Simulation summary

According to r2SCAN+U, Ni3O4 (space group No. 12) has a density of 5.83 g cm⁻³, a formation energy ΔE_cp relative to the most competing phases of 56 meV/atom and a density of states at the Fermi level of 0.12 per eV per atom.
According to r2SCAN, Ni2OsIr3 (space group No. 123) has a density of 18.80 g cm⁻³, a crystal binding energy relative to isolated atoms of 6.42 eV per atom and a density of states at the Fermi level of 1.09 per eV per atom.
According to r2SCAN+rVV10, lead monosulfide (PbS) (space group No. 194) has a density of 7.60 g cm⁻³, a formation energy ΔE_cp relative to the most competing phases of 89 meV/atom and a crystal binding energy relative to isolated atoms of 3.67 eV per atom. As measured, PbS (NaCl type, Fm-3m) has a cohesive energy of 135.9 kcal/mol. As measured, PbS (phase not stated) has a density of 7500 kg/m³ (cubic).
According to r2SCAN+rVV10, SrNi2O4Br (space group No. 11) has a density of 4.60 g cm⁻³, a formation energy ΔE_cp relative to the most competing phases of -10 meV/atom and a crystal binding energy relative to isolated atoms of 4.70 eV per atom.